DFT results

We ran r2SCAN meta-GGA on Σ3 (77-5)/(-1 -1 11)[1-10] ATGB in fcc Au (remark: not checked against measurements) and found that its work of separation to the crystal's plain, relaxed faces is 1.68 J/m² and its work of cleaving the perfect crystal on the boundary's planes is 1.96 J/m².
We ran r2SCAN meta-GGA on the twin boundary on (31-43) in WC-type TaN (remark: not checked against measurements; a lower structure may exist) and found that its work of separation to the crystal's plain, relaxed faces is 3.35 J/m².
When the Σ75 (7-51)[11-2] symmetric tilt grain boundary in diamond-cubic Ge is calculated with r2SCAN meta-GGA (remark: not checked against measurements), the work of separation to the crystal's plain, relaxed faces is 1.98 J/m² and the work of cleaving the perfect crystal on the boundary's planes is 2.40 J/m².
We ran r2SCAN meta-GGA on the (312) twin boundary in rutile SnO2 (remark: not checked against measurements; a lower structure may exist; may depend on the cell's size) and found that its work of separation to the crystal's plain, relaxed faces is 2.12 J/m².
We ran r2SCAN meta-GGA on the Σ51 (551)[1-10] symmetric tilt grain boundary in rock-salt TaC (remark: not checked against measurements) and found that its work of separation to the crystal's plain, relaxed faces is 5.19 J/m² and its work of cleaving the perfect crystal on the boundary's planes is 7.12 J/m².
When the Σ33 (554)[1-10] symmetric tilt grain boundary in bcc Nb is calculated with r2SCAN meta-GGA (remark: not checked against measurements), the work of separation to the crystal's plain, relaxed faces is 3.79 J/m² and the work of cleaving the perfect crystal on the boundary's planes is 5.05 J/m².
We ran r2SCAN meta-GGA on the (102) boundary between β-Sn grains tilted symmetrically about [010] (remark: not checked against measurements; r2SCAN puts another bulk phase lower; a lower structure may exist; may depend on the cell's size) and found that its work of separation to the crystal's plain, relaxed faces is 0.68 J/m².
When the W grain boundary (bcc, Σ17, symmetric tilt, plane (223), axis [1-10]) is calculated with r2SCAN meta-GGA (remark: not checked against measurements), the work of separation to the crystal's plain, relaxed faces is 5.36 J/m² and the work of cleaving the perfect crystal on the boundary's planes is 7.80 J/m².
We ran r2SCAN meta-GGA on symmetric [1-100] tilt GB on the (22-41) plane in hcp Hf (remark: not checked against measurements; may depend on the cell's size) and found that its work of separation to the crystal's plain, relaxed faces is 3.37 J/m².
We ran r2SCAN meta-GGA on symmetric [1-210] tilt GB on the (50-52) plane in hcp Ru (remark: not checked against measurements) and found that its work of separation to the crystal's plain, relaxed faces is 4.87 J/m² and its work of cleaving the perfect crystal on the boundary's planes is 6.56 J/m².
We ran r2SCAN meta-GGA on the Σ27 (115)[1-10] symmetric tilt grain boundary in diamond-cubic C (remark: not checked against measurements; a lower structure may exist) and found that its work of separation to the crystal's plain, relaxed faces is 11.73 J/m².
We ran r2SCAN meta-GGA on the Σ5 (310)[001] symmetric tilt grain boundary in rock-salt TiC (remark: not checked against measurements) and found that its work of separation to the crystal's plain, relaxed faces is 2.47 J/m² and its work of cleaving the perfect crystal on the boundary's planes is 5.18 J/m².
When the (11-26)[1-100] symmetric tilt grain boundary in hcp Zr is calculated with r2SCAN meta-GGA (remark: not checked against measurements; r2SCAN puts another bulk phase lower; a lower structure may exist; may depend on the cell's size), the work of separation to the crystal's plain, relaxed faces is 3.23 J/m².
We ran r2SCAN meta-GGA on the WC-type WC (10-15) twin boundary (remark: not checked against measurements; a lower structure may exist) and found that its work of separation to the crystal's plain, relaxed faces is 6.75 J/m².
When the (11-24) twin boundary in WC-type MoP is calculated with r2SCAN meta-GGA (remark: not checked against measurements), the work of separation to the crystal's plain, relaxed faces is 3.48 J/m² and the work of cleaving the perfect crystal on the boundary's planes is 5.31 J/m².
When the (11-23) twin boundary in corundum Al2O3 is calculated with r2SCAN meta-GGA (remark: not checked against measurements), the work of separation to the crystal's plain, relaxed faces is 2.76 J/m² and the work of cleaving the perfect crystal on the boundary's planes is 4.32 J/m².
When the (331)[1-10] symmetric tilt boundary (Σ19) in a bcc tantalum bicrystal is calculated with r2SCAN meta-GGA (remark: not checked against measurements; may depend on the cell's size), the work of separation to the crystal's plain, relaxed faces is 4.26 J/m².
We ran r2SCAN meta-GGA on the (-201) interface between twin-related β-Ga<sub>2</sub>O<sub>3</sub> domains (remark: not checked against measurements) and found that its work of separation to the crystal's plain, relaxed faces is 1.89 J/m² and its work of cleaving the perfect crystal on the boundary's planes is 2.15 J/m².
When the (11-24)[1-100] symmetric tilt grain boundary in hcp Re is calculated with r2SCAN meta-GGA (remark: not checked against measurements), the work of separation to the crystal's plain, relaxed faces is 5.64 J/m² and the work of cleaving the perfect crystal on the boundary's planes is 7.24 J/m².
When the Σ25 (430)[001] symmetric tilt grain boundary in diamond-cubic Si is calculated with r2SCAN meta-GGA (remark: not checked against measurements; may depend on the cell's size), the work of separation to the crystal's plain, relaxed faces is 2.72 J/m².
When the FCC Al grain boundary (Σ9, asymmetric tilt, axis [1-10], planes (5 5 11)/(1 1 13)) is calculated with r2SCAN meta-GGA (remark: not checked against measurements; may depend on the cell's size), the work of separation to the crystal's plain, relaxed faces is 1.66 J/m².
We ran r2SCAN meta-GGA on the FCC Ag grain boundary (Σ9, asymmetric tilt, axis [1-10], planes (111)/(-1-15)) (remark: not checked against measurements; may depend on the cell's size) and found that its work of separation to the crystal's plain, relaxed faces is 1.60 J/m².
We ran r2SCAN meta-GGA on the Σ3 (55-7)/(-1-13)[1-10] asymmetric tilt grain boundary in rock-salt MgO (remark: not checked against measurements) and found that its work of separation to the crystal's plain, relaxed faces is 5.11 J/m² and its work of cleaving the perfect crystal on the boundary's planes is 7.58 J/m².
We ran r2SCAN meta-GGA on the Σ9 (110) twist grain boundary in fcc Cu (remark: not checked against measurements) and found that its work of separation to the crystal's plain, relaxed faces is 2.64 J/m² and its work of cleaving the perfect crystal on the boundary's planes is 3.70 J/m².
We ran r2SCAN meta-GGA on the asymmetric Σ3 (11-1)/(-1-15) tilt boundary about [1-10] in rock-salt-structured HfN (remark: not checked against measurements) and found that its work of separation to the crystal's plain, relaxed faces is 3.00 J/m² and its work of cleaving the perfect crystal on the boundary's planes is 4.60 J/m².
We ran r2SCAN meta-GGA on the Σ67 (337)[1-10] symmetric tilt grain boundary in rock-salt ZrN (remark: not checked against measurements; a lower structure may exist; may depend on the cell's size) and found that its work of separation to the crystal's plain, relaxed faces is 2.69 J/m².
We ran r2SCAN meta-GGA on the (21-33)-twin boundary in A3-structured Os (remark: not checked against measurements) and found that its work of separation to the crystal's plain, relaxed faces is 5.67 J/m² and its work of cleaving the perfect crystal on the boundary's planes is 8.07 J/m².
When the Σ21 (541)[-111] symmetric tilt grain boundary in rock-salt TiN is calculated with r2SCAN meta-GGA (remark: not checked against measurements), the work of separation to the crystal's plain, relaxed faces is 3.46 J/m² and the work of cleaving the perfect crystal on the boundary's planes is 5.86 J/m².
When the Σ3 (11 11 -1)/(115)[1-10] asymmetric tilt grain boundary in fcc Rh is calculated with r2SCAN meta-GGA (remark: not checked against measurements), the work of separation to the crystal's plain, relaxed faces is 4.38 J/m² and the work of cleaving the perfect crystal on the boundary's planes is 5.33 J/m².
When the (031) twin boundary in the monoclinic phase of HfO<sub>2</sub> is calculated with r2SCAN meta-GGA (remark: not checked against measurements), the work of separation to the crystal's plain, relaxed faces is 2.11 J/m² and the work of cleaving the perfect crystal on the boundary's planes is 3.76 J/m².
We ran r2SCAN meta-GGA on the Σ27 (552)[1-10] symmetric tilt grain boundary in bcc Fe (remark: not checked against measurements; r2SCAN probably overstates its magnetism) and found that its work of separation to the crystal's plain, relaxed faces is 3.90 J/m².
We ran r2SCAN meta-GGA on the Σ13 (31-40)[0001] symmetric tilt grain boundary in hcp Ti (remark: not checked against measurements; r2SCAN puts another bulk phase lower; a lower structure may exist; the boundary is a wide layer; the boundary was relaxed in a higher electronic state) and found that its work of separation to the crystal's plain, relaxed faces is 3.58 J/m².